{"compound": "CdPbSe₂", "space_group": "No. 187", "method": "LDA", "calculated energy band gap [eV]": 0.0}